Relaxed structures from a DFT study of WCl5 adsorbed on bare TiN(111), ending in Ti

They can include metastable forms and reference structures, such as a clean host or a free molecule. Learned potentials proposed many of the starting structures, and made any amorphous part.

A slab (Cl5N36O12Ti48W), relaxed in r2SCAN+rVV10 with the first 48 atoms held:
102
Lattice="10.3475 0 0 -5.1737 8.9612 0 0 0 29" pbc="T T F"
O 1.725 0 5
O 6.898 0 5
O -0.862 1.494 5
O 4.311 1.494 5
O 1.725 2.987 5
O 6.898 2.987 5
O -0.862 4.481 5
O 4.311 4.481 5
O -3.449 5.974 5
O 1.725 5.974 5
O -0.862 7.468 5
O 4.311 7.468 5
Ti 3.449 0 5.95
Ti 8.623 0 5.95
Ti 0.862 1.494 5.95
Ti 6.036 1.494 5.95
Ti -1.725 2.987 5.95
Ti 3.449 2.987 5.95
Ti 0.862 4.481 5.95
Ti 6.036 4.481 5.95
Ti -1.725 5.974 5.95
Ti 3.449 5.974 5.95
Ti -4.311 7.468 5.95
Ti 0.862 7.468 5.95
N 0 0 7.17
N 5.174 0 7.17
N 2.587 1.494 7.17
N 7.761 1.494 7.17
N 0 2.987 7.17
N 5.174 2.987 7.17
N -2.587 4.481 7.17
N 2.587 4.481 7.17
N 0 5.974 7.17
N 5.174 5.974 7.17
N -2.587 7.468 7.17
N 2.587 7.468 7.17
Ti 1.725 0 8.389
Ti 6.898 0 8.389
Ti -0.862 1.494 8.389
Ti 4.311 1.494 8.389
Ti 1.725 2.987 8.389
Ti 6.898 2.987 8.389
Ti -0.862 4.481 8.389
Ti 4.311 4.481 8.389
Ti -3.449 5.974 8.389
Ti 1.725 5.974 8.389
Ti -0.862 7.468 8.389
Ti 4.311 7.468 8.389
N 8.631 0.009 9.625
N 0.872 1.484 9.633
N 6.04 1.503 9.624
N -1.718 3.008 9.619
N 3.455 2.976 9.624
N 0.866 4.475 9.61
N 6.026 4.491 9.633
N -1.743 5.986 9.623
N 3.446 5.98 9.621
N -4.312 7.468 9.641
N 0.865 7.482 9.616
N -1.721 8.945 9.637
Ti 7.773 1.529 10.829
Ti 2.601 4.461 10.831
Ti -0.019 5.985 10.783
Ti 5.183 0.011 10.863
Ti 2.608 1.463 10.86
Ti 0.018 2.963 10.861
Ti 5.182 2.998 10.887
Ti 7.739 4.501 10.858
Ti 5.136 5.987 10.873
Ti -2.609 7.474 10.923
Ti 2.603 7.488 10.859
Ti -5.169 8.953 10.877
N -0.876 4.488 12.026
N 1.712 5.985 11.977
N 1.723 0.011 12.135
N 6.888 0.034 12.073
N 4.32 1.487 12.121
N 9.486 1.484 12.082
N 1.766 2.96 12.06
N 6.934 3.008 12.08
N 4.298 4.51 12.097
N 6.883 5.963 12.133
N -0.858 7.464 12.076
N 4.303 7.471 12.129
Ti 0.856 4.538 13.11
Ti 8.595 0.034 13.164
Ti 0.883 1.517 13.217
Ti 6.079 1.514 13.169
Ti -1.7 3.006 13.194
Ti 3.442 3.003 13.166
Ti 6.042 4.482 13.231
Ti 3.365 5.976 13.214
Ti 0.835 7.375 13.239
Ti 6.01 7.462 13.235
Ti -1.595 5.949 13.273
Ti -1.692 8.96 13.263
Cl 5.43 0.1 15.004
Cl 10.175 0.127 14.993
Cl 2.615 1.655 15.001
Cl 7.793 4.355 15.039
W 0.254 5.779 15.036
Cl 5.01 5.881 15.001

A slab (Cl5N36O12Ti48W), relaxed in rev-vdW-DF2 with the first 48 atoms held:
102
Lattice="10.362 0 0 -5.181 8.9737 0 0 0 29.0406" pbc="T T F"
O 1.727 0 5.007
O 6.908 0 5.007
O -0.863 1.496 5.007
O 4.317 1.496 5.007
O 1.727 2.991 5.007
O 6.908 2.991 5.007
O -0.863 4.487 5.007
O 4.317 4.487 5.007
O -3.454 5.982 5.007
O 1.727 5.982 5.007
O -0.863 7.479 5.007
O 4.317 7.479 5.007
Ti 3.454 0 5.958
Ti 8.635 0 5.958
Ti 0.863 1.496 5.958
Ti 6.045 1.496 5.958
Ti -1.727 2.991 5.958
Ti 3.454 2.991 5.958
Ti 0.863 4.487 5.958
Ti 6.045 4.487 5.958
Ti -1.727 5.982 5.958
Ti 3.454 5.982 5.958
Ti -4.317 7.479 5.958
Ti 0.863 7.479 5.958
N 0 0 7.18
N 5.181 0 7.18
N 2.591 1.496 7.18
N 7.772 1.496 7.18
N 0 2.991 7.18
N 5.181 2.991 7.18
N -2.591 4.487 7.18
N 2.591 4.487 7.18
N 0 5.982 7.18
N 5.181 5.982 7.18
N -2.591 7.479 7.18
N 2.591 7.479 7.18
Ti 1.727 0 8.401
Ti 6.908 0 8.401
Ti -0.863 1.496 8.401
Ti 4.317 1.496 8.401
Ti 1.727 2.991 8.401
Ti 6.908 2.991 8.401
Ti -0.863 4.487 8.401
Ti 4.317 4.487 8.401
Ti -3.454 5.982 8.401
Ti 1.727 5.982 8.401
Ti -0.863 7.479 8.401
Ti 4.317 7.479 8.401
N 3.454 0.001 9.647
N 8.631 0.003 9.645
N 0.869 1.504 9.639
N 6.038 1.494 9.641
N -1.722 2.981 9.642
N 3.46 2.998 9.64
N 0.87 4.495 9.64
N 6.052 4.482 9.64
N -1.721 5.98 9.64
N 3.458 5.997 9.642
N -4.312 7.474 9.639
N 0.857 7.486 9.64
Ti 10.354 0.001 10.847
Ti 5.167 0 10.887
Ti 2.607 1.507 10.872
Ti 7.76 1.48 10.892
Ti 0.012 3.01 10.861
Ti 5.184 2.989 10.881
Ti -2.571 4.473 10.871
Ti 2.609 4.503 10.874
Ti 0.004 5.986 10.876
Ti 5.191 5.967 10.861
Ti -2.574 7.468 10.873
Ti 2.581 7.498 10.893
N 1.707 0.003 12.04
N 6.907 0.004 12.122
N 4.311 1.488 12.149
N 9.497 1.49 12.094
N 1.746 3.026 12.108
N 6.912 2.974 12.104
N -0.843 4.482 12.098
N 4.338 4.498 12.097
N -3.434 5.951 12.109
N 1.733 6.006 12.105
N -0.869 7.491 12.146
N 4.315 7.491 12.095
Ti 0.856 1.505 13.212
Ti 6.053 1.477 13.208
Ti -1.717 3.009 13.216
Ti 3.453 3.007 13.21
Ti 6.057 4.443 13.185
Ti 0.876 4.543 13.185
Ti -1.725 5.983 13.209
Ti 3.468 5.976 13.22
Ti 0.869 7.507 13.207
Ti 6.038 7.479 13.213
Ti 3.324 0.005 13.319
Ti 8.677 0.008 13.329
Cl 2.657 1.72 15.154
Cl 9.331 1.658 15.205
Cl -2.545 7.245 15.155
Cl 4.144 7.332 15.207
W 0.834 0.005 15.27
Cl 0.926 0.014 17.657

A slab (Cl5N36O12Ti48W), relaxed in vdW-DF2 with the first 48 atoms held:
102
Lattice="10.6041 0 0 -5.3021 9.1834 0 0 0 29.7192" pbc="T T F"
O 1.768 0 5.124
O 7.069 0 5.124
O -0.883 1.531 5.124
O 4.418 1.531 5.124
O 1.768 3.061 5.124
O 7.069 3.061 5.124
O -0.883 4.592 5.124
O 4.418 4.592 5.124
O -3.535 6.122 5.124
O 1.768 6.122 5.124
O -0.883 7.653 5.124
O 4.418 7.653 5.124
Ti 3.534 0 6.098
Ti 8.837 0 6.098
Ti 0.883 1.531 6.098
Ti 6.186 1.531 6.098
Ti -1.768 3.061 6.098
Ti 3.534 3.061 6.098
Ti 0.883 4.592 6.098
Ti 6.186 4.592 6.098
Ti -1.768 6.122 6.098
Ti 3.534 6.122 6.098
Ti -4.418 7.653 6.098
Ti 0.883 7.653 6.098
N 0 0 7.348
N 5.302 0 7.348
N 2.651 1.531 7.348
N 7.953 1.531 7.348
N 0 3.061 7.348
N 5.302 3.061 7.348
N -2.651 4.592 7.348
N 2.651 4.592 7.348
N 0 6.122 7.348
N 5.302 6.122 7.348
N -2.651 7.653 7.348
N 2.651 7.653 7.348
Ti 1.768 0 8.597
Ti 7.069 0 8.597
Ti -0.883 1.531 8.597
Ti 4.418 1.531 8.597
Ti 1.768 3.061 8.597
Ti 7.069 3.061 8.597
Ti -0.883 4.592 8.597
Ti 4.418 4.592 8.597
Ti -3.535 6.122 8.597
Ti 1.768 6.122 8.597
Ti -0.883 7.653 8.597
Ti 4.418 7.653 8.597
N 3.517 0 9.873
N 8.843 0.003 9.855
N 0.895 1.537 9.861
N 6.176 1.528 9.855
N -1.756 3.054 9.86
N 3.531 3.062 9.869
N 0.889 4.594 9.867
N 6.19 4.593 9.861
N -1.776 6.123 9.867
N 3.545 6.134 9.866
N -4.413 7.654 9.866
N 0.874 7.655 9.858
Ti 0.036 0.007 11.106
Ti 7.929 1.535 11.086
Ti 0.023 3.066 11.142
Ti 5.302 3.057 11.117
Ti 2.678 4.62 11.121
Ti 7.971 4.552 11.117
Ti -0.019 6.124 11.119
Ti 5.313 6.135 11.144
Ti 2.637 7.661 11.108
Ti -0.036 9.181 11.124
Ti 2.643 1.548 11.158
Ti -2.661 7.635 11.16
N -0.883 1.543 12.322
N 7.019 0.003 12.354
N 4.405 1.551 12.396
N 1.79 3.089 12.426
N 7.079 3.052 12.404
N -0.862 4.572 12.373
N 4.433 4.629 12.372
N 1.772 6.126 12.351
N 7.073 6.113 12.415
N -0.888 7.618 12.414
N 4.412 7.645 12.352
N -3.526 9.178 12.463
Ti 8.858 0.003 13.404
Ti 6.199 1.508 13.483
Ti -1.722 3.04 13.544
Ti 3.581 3.099 13.5
Ti 0.876 4.621 13.517
Ti 6.16 4.599 13.488
Ti -1.799 6.064 13.492
Ti 0.901 7.649 13.507
Ti -1.711 9.176 13.544
Ti 3.54 6.147 13.597
Ti 0.826 1.47 13.653
Ti 6.056 7.771 13.696
Cl 7.9 1.466 15.384
Cl 2.851 1.767 15.377
Cl 1.69 6.135 15.417
Cl -2.434 7.436 15.365
W 10.233 0.193 15.594
Cl -4.501 8.829 17.541

A slab (Cl5N36O12Ti48W), relaxed in rev-vdW-DF2 with the first 48 atoms held:
102
Lattice="10.362 0 0 -5.181 8.9737 0 0 0 29.0406" pbc="T T F"
O 1.727 0 5.007
O 6.908 0 5.007
O -0.863 1.496 5.007
O 4.317 1.496 5.007
O 1.727 2.991 5.007
O 6.908 2.991 5.007
O -0.863 4.487 5.007
O 4.317 4.487 5.007
O -3.454 5.982 5.007
O 1.727 5.982 5.007
O -0.863 7.479 5.007
O 4.317 7.479 5.007
Ti 3.454 0 5.958
Ti 8.635 0 5.958
Ti 0.863 1.496 5.958
Ti 6.045 1.496 5.958
Ti -1.727 2.991 5.958
Ti 3.454 2.991 5.958
Ti 0.863 4.487 5.958
Ti 6.045 4.487 5.958
Ti -1.727 5.982 5.958
Ti 3.454 5.982 5.958
Ti -4.317 7.479 5.958
Ti 0.863 7.479 5.958
N 0 0 7.18
N 5.181 0 7.18
N 2.591 1.496 7.18
N 7.772 1.496 7.18
N 0 2.991 7.18
N 5.181 2.991 7.18
N -2.591 4.487 7.18
N 2.591 4.487 7.18
N 0 5.982 7.18
N 5.181 5.982 7.18
N -2.591 7.479 7.18
N 2.591 7.479 7.18
Ti 1.727 0 8.401
Ti 6.908 0 8.401
Ti -0.863 1.496 8.401
Ti 4.317 1.496 8.401
Ti 1.727 2.991 8.401
Ti 6.908 2.991 8.401
Ti -0.863 4.487 8.401
Ti 4.317 4.487 8.401
Ti -3.454 5.982 8.401
Ti 1.727 5.982 8.401
Ti -0.863 7.479 8.401
Ti 4.317 7.479 8.401
N 8.643 0.008 9.637
N 0.873 1.486 9.646
N 6.047 1.505 9.638
N -1.721 3.01 9.634
N 3.461 2.98 9.637
N 0.867 4.481 9.624
N 6.034 4.496 9.646
N -1.746 5.995 9.638
N 3.452 5.989 9.635
N 0.866 7.492 9.63
N -4.316 7.478 9.654
N -1.725 8.957 9.65
Ti 7.782 1.527 10.844
Ti 2.604 4.471 10.844
Ti -0.019 5.992 10.802
Ti 5.188 0.009 10.874
Ti 2.611 1.468 10.873
Ti 0.017 2.967 10.873
Ti 5.189 3.001 10.902
Ti 7.751 4.504 10.868
Ti 5.149 5.993 10.885
Ti -2.612 7.484 10.936
Ti 2.605 7.498 10.873
Ti -5.178 8.967 10.888
N 1.715 5.993 12.002
N 6.901 0.029 12.094
N -0.862 1.491 12.104
N 4.327 1.49 12.135
N 1.763 2.964 12.083
N 6.936 3.011 12.102
N -0.876 4.494 12.05
N 4.305 4.511 12.118
N -0.863 7.473 12.099
N 4.306 7.48 12.141
N 1.728 0.004 12.155
N 6.896 5.976 12.153
Ti 0.857 4.546 13.127
Ti 8.619 0.032 13.176
Ti 0.887 1.505 13.235
Ti 6.082 1.502 13.183
Ti -1.713 3.017 13.2
Ti 3.439 2.998 13.18
Ti 6.056 4.503 13.247
Ti 3.383 5.981 13.223
Ti 0.832 7.393 13.248
Ti 3.494 0.012 13.277
Ti -1.604 5.952 13.287
Ti 6.003 7.471 13.256
Cl 5.436 0.095 15.033
Cl 10.183 0.128 15.023
Cl 2.615 1.665 15.03
Cl 5.009 5.883 15.031
Cl 7.803 4.35 15.063
W 0.254 5.796 15.063

A slab (Cl5N36O12Ti48W), relaxed in vdW-DF2 with the first 48 atoms held:
102
Lattice="10.6041 0 0 -5.3021 9.1834 0 0 0 29.7192" pbc="T T F"
O 1.768 0 5.124
O 7.069 0 5.124
O -0.883 1.531 5.124
O 4.418 1.531 5.124
O 1.768 3.061 5.124
O 7.069 3.061 5.124
O -0.883 4.592 5.124
O 4.418 4.592 5.124
O -3.535 6.122 5.124
O 1.768 6.122 5.124
O -0.883 7.653 5.124
O 4.418 7.653 5.124
Ti 3.534 0 6.098
Ti 8.837 0 6.098
Ti 0.883 1.531 6.098
Ti 6.186 1.531 6.098
Ti -1.768 3.061 6.098
Ti 3.534 3.061 6.098
Ti 0.883 4.592 6.098
Ti 6.186 4.592 6.098
Ti -1.768 6.122 6.098
Ti 3.534 6.122 6.098
Ti -4.418 7.653 6.098
Ti 0.883 7.653 6.098
N 0 0 7.348
N 5.302 0 7.348
N 2.651 1.531 7.348
N 7.953 1.531 7.348
N 0 3.061 7.348
N 5.302 3.061 7.348
N -2.651 4.592 7.348
N 2.651 4.592 7.348
N 0 6.122 7.348
N 5.302 6.122 7.348
N -2.651 7.653 7.348
N 2.651 7.653 7.348
Ti 1.768 0 8.597
Ti 7.069 0 8.597
Ti -0.883 1.531 8.597
Ti 4.418 1.531 8.597
Ti 1.768 3.061 8.597
Ti 7.069 3.061 8.597
Ti -0.883 4.592 8.597
Ti 4.418 4.592 8.597
Ti -3.535 6.122 8.597
Ti 1.768 6.122 8.597
Ti -0.883 7.653 8.597
Ti 4.418 7.653 8.597
N 0.886 4.59 9.845
N 8.846 0.007 9.86
N 0.893 1.521 9.868
N 6.188 1.537 9.858
N 3.539 3.049 9.858
N -1.761 3.083 9.855
N 6.178 4.603 9.87
N -1.784 6.133 9.863
N 3.532 6.128 9.857
N -4.418 7.651 9.879
N 0.883 7.665 9.852
N -1.764 9.165 9.876
Ti 5.312 0.009 11.135
Ti 2.672 1.496 11.125
Ti 7.969 1.567 11.08
Ti 0.021 3.037 11.117
Ti 5.311 3.07 11.139
Ti 2.668 4.572 11.094
Ti 7.928 4.621 11.139
Ti -0.023 6.136 11.059
Ti 5.259 6.134 11.14
Ti 2.664 7.67 11.115
Ti -5.293 9.177 11.146
Ti -2.674 7.653 11.19
N -0.9 4.6 12.347
N 1.753 6.13 12.271
N 1.764 0.009 12.447
N 7.06 0.036 12.37
N 4.426 1.522 12.426
N 9.721 1.516 12.375
N 1.81 3.032 12.361
N 7.104 3.083 12.376
N 4.401 4.622 12.395
N -0.878 7.648 12.397
N 4.412 7.654 12.436
N 7.059 6.108 12.452
Ti 0.882 4.647 13.434
Ti 8.797 0.025 13.471
Ti 0.888 1.568 13.536
Ti 6.231 1.558 13.477
Ti -1.74 3.059 13.495
Ti 3.53 3.084 13.472
Ti 6.174 4.581 13.546
Ti 3.431 6.126 13.542
Ti -1.599 6.099 13.642
Ti 0.875 7.55 13.581
Ti 6.178 7.635 13.553
Ti -1.746 9.176 13.575
Cl 10.393 0.147 15.367
Cl 5.587 0.155 15.381
Cl 2.671 1.73 15.37
Cl 7.95 4.37 15.405
W 0.371 5.94 15.424
Cl 5.117 6.016 15.378
